amorphous SiO2 with 4.1 OH per nm², MoCl5 adsorbed on a full inhibitor layer of butyltrihydroxysilane (bound by Si(nBu)(OH)3 + H* → SiC4H11O2* + H2O; 2.8 per nm²), less one molecule per cell,, 1.45 nm² cell by r2SCAN+rVV10 (remark: one patch of a glass that a learned potential made; the slab has a lower form) => shortest distance from the molecule's Cl to an inhibitor's H 2.46 Å, shortest distance from the molecule's Cl to the surface's H 2.10 Å, shortest distance from the molecule's Mo to an inhibitor's O 2.20 Å, height of the precursor's Mo above the undisturbed layer's top heavy atom -1.6 Å, net Bader charge of the adsorbed molecule -0.09 e
gaseous AlMe, name: methylaluminium by ωB97M-V//ωB97X-D3(BJ) => vertical ionization energy 7.77 eV, adiabatic ionization energy 7.74 eV
rutile TiO₂ with 1 Ti replaced by Ge in a supercell of 8 formula units, epitaxial (110) film at +2% misfit strain, monoclinic Cm by GGA-PBEsol (remark: not checked against measurements; for one orientation of the dopants) => lowest zone-center optical phonon (24-atom cell, no LO-TO splitting) 35 cm-1, highest zone-center optical phonon (24-atom cell, no LO-TO splitting) 785 cm-1
180° ferroelectric domain wall lying in the (21-30) plane of wurtzite MgS, kinked IDB*, kink spacing 2½ cells, migrating by kink motion, -3% biaxial strain perpendicular to the polar axis by HSE06 on r2SCAN+rVV10 geometries (remark: not checked against measurements) => wall energy 110.6 mJ/m², barrier for the whole wall to move one step 92.0 mJ/m²
TiI₄ on unpassivated C54-TiSi₂(001), molecular adsorption, coverage 0.64 nm⁻² by r2SCAN+rVV10 (remark: not checked against measurements; partly dissociated, with a bond stretched by over 18%; the thin slab distorts; the surface is metastable, as it has a lower form) => adsorption energy (negative if bound) -5.40 eV
cubic rocksalt (B1) ZnO with 50% magnesium substitution on the cation sublattice, unstressed, disorder represented by a single Zn₂₄Mg₂₄O₄₈ quasirandom cell by LDA (remark: the same calculation in r2SCAN+rVV10 missed its lab check) => energy relative to the wurtzite phase -32.6 meV per formula unit
the aqueous cleavage of the Si-O bond of Si(OSiH3)(OH)2-OSiH3 (a cluster model of SiO2) by water (helped by HF), 3 further explicit waters, etchant at 1 mol/L, an alternative to the lowest path found, associative path by ωB97M-V/C-PCM//B3LYP-D4 (remark: this method missed its lab check) => Gibbs energy barrier at 25 °C (largest rise from the reactants or any minimum reached first) 98.3 kJ/mol
wurtzite AlN alloyed with Mg and Si at 25% and 25% of the cation sites, respectively, 0 GPa, one Al₂₄Mg₁₂Si₁₂N₄₈ quasirandom supercell, lowest of the unconstrained ferroelectric switching paths found, 48 formula units by LDA (remark: not checked against measurements) => switching barrier 94.8 meV per formula unit
β-Si₃N₄, magnesium–oxygen defect pair (Mg_Si–O_N), charge 0, spin 1/2, on the N site with 3 Si at a mean 1.74 Å, about C1 symmetry, nucleus: Si with 4 N at 1.72 to 1.74 Å, 1.74 Å from the atom with the most spin, the higher in isotropic coupling's size of 2 such by HSE (remark: the isotropic part lacks core polarization) => isotropic ²⁹Si hyperfine coupling a 28.6 MHz, axial ²⁹Si hyperfine coupling b (A∥ = a + 2b) 0.25 MHz
the reaction CH2CN* + O* → CHCN* + OH* on W(110) by RPBE//rev-vdW-DF2 (remark: not checked against measurements) => reaction energy (each species adsorbed separately) 1.16 eV
isolated TiO₂(100) slab of 8 cation layers cleaved from bulk anatase (I41/amd), double-sided adsorption, 4 H₂O per side per (2×1) cell of 72 Å² by r2SCAN+rVV10 (remark: not checked against measurements) => mean bond length of OH bound to 2 cations (at the surface) 2.04 Å, mean Bader charge of OH bound to 2 cations (at the surface) -0.62 e, mean bond length of H2O bound to 1 cation (at the surface) 2.17 Å, mean Bader charge of H2O bound to 1 cation (at the surface) 0.02 e
gas-phase dissociative ionization e⁻ + GeMe3Et → GeMe2Et⁺ + CH3 + 2 e⁻ by PBE0-D3(BJ)//ωB97X-D3(BJ) (remark: not checked against measurements) => thermochemical threshold energy at 0 K 9.52 eV